First-principles data

| formula | system | functional | remark | result |
|---|---|---|---|---|
| gas-phase reaction GeH2(NH2)2 + NH3 → GeH(NH2)3 + H2 | - | CCSD(T)//ωB97X-D3(BJ) | - | 298 K reaction enthalpy -16.7 kJ mol⁻¹ |
| gas-phase Hhfac-elimination reaction Rh(hfac)(CO)2 + H2O2 → Rh(OOH)(CO)2 + Hhfac | Hhfac: hexafluoroacetylacetone (enol), hfac: hexafluoroacetylacetonate | ωB97M-V//ωB97X-D3(BJ) | this method missed its lab check on transition metals' reaction enthalpies | 298 K reaction enthalpy 103.1 kJ mol⁻¹; Gibbs free energy of the products relative to the reactants at 100 °C and 1 bar 90.8 kJ mol⁻¹; Gibbs free energy of the products relative to the reactants at 200 °C and 1 bar 86.9 kJ mol⁻¹; Gibbs free energy of the products relative to the reactants at 300 °C and 1 bar 82.9 kJ mol⁻¹; Gibbs free energy of the products relative to the reactants at 400 °C and 1 bar 78.9 kJ mol⁻¹ |
| the gas-phase protolysis SiH(N(CH3)2)3 + CH3OH → Si(N(CH3)2)3(OCH3) + H2 | - | r2SCAN-D4//ωB97X-D3(BJ) | - | 298 K reaction enthalpy -117.4 kJ mol⁻¹ |
| gas-phase ligand exchange Rh(hfac)(CO)2 + SiH2I2 → RhI(CO)2 + SiH2IOC(CF3)(CHC(CF3)(O)) | hfac: hexafluoroacetylacetonate | PW6B95-D3(BJ)//ωB97X-D3(BJ) | not checked against measurements | 298 K reaction enthalpy 69.0 kJ mol⁻¹ |
| addition RuOF4(g) + SiH2Cl2(g) → Ru(SiH2ClO)ClF4(g) | - | PW6B95-D3(BJ)//ωB97X-D3(BJ) | not checked against measurements; spin-contaminated; a species has a lower, rearranged form | 298 K reaction enthalpy 7.3 kJ mol⁻¹ |
| the gas-phase protolysis Nb(N(CH3)2)5 + H2O2 → Nb(N(CH3)2)4(OOH) + HN(CH3)2 | - | r2SCAN-D4//ωB97X-D3(BJ) | the same calculation in ωB97M-V missed its lab check on transition metals' reaction enthalpies | 298 K reaction enthalpy -82.7 kJ mol⁻¹ |
| the gas-phase ligand exchange RhCl(CO)2 + BBr3 → RhBr(CO)2 + BBr2Cl | - | r2SCAN-D4//ωB97X-D3(BJ) | not checked against measurements | 298 K reaction enthalpy -27.9 kJ mol⁻¹ |
| bimolecular gas-phase abstraction step F + SiH3N(CH3)2 → SiH2N(CH3)2 + HF | - | ωB97M-V//ωB97X-D3(BJ) | - | 298 K reaction enthalpy -185.8 kJ mol⁻¹; Gibbs free energy of the products relative to the reactants at 100 °C and 1 bar -191.6 kJ mol⁻¹; Gibbs free energy of the products relative to the reactants at 200 °C and 1 bar -193.4 kJ mol⁻¹; Gibbs free energy of the products relative to the reactants at 300 °C and 1 bar -195.2 kJ mol⁻¹; Gibbs free energy of the products relative to the reactants at 400 °C and 1 bar -196.9 kJ mol⁻¹ |
| gas-phase reaction CH3CH2NCH2 → C2H5 + CH2N | - | ωB97M-V//PBE0-D3(BJ) | - | ΔH_298K of reaction 304.5 kJ mol⁻¹ |
| gas-phase reaction Al(CH3CH(CH3)O)(CH3)2 + NH2 → Al(CH3C(CH3)O)(CH3)2 + NH3, an abstraction | - | CCSD(T)//ωB97X-D3(BJ) | - | 298 K reaction enthalpy -56.1 kJ mol⁻¹ |
| gas-phase protolysis WH(CH3O)Cp2 + CH3OH → W(CH3O)2Cp2 + H2 | - | r2SCAN-D4//ωB97X-D3(BJ) | the same calculation in ωB97M-V missed its lab check on transition metals' reaction enthalpies | 298 K reaction enthalpy -10.9 kJ mol⁻¹ |
| bimolecular gas-phase abstraction step Br + Al(CH3)2Cl → Al(CH2)(CH3)Cl + HBr | - | r2SCAN-D4//ωB97X-D3(BJ) | - | 298 K reaction enthalpy 31.9 kJ mol⁻¹ |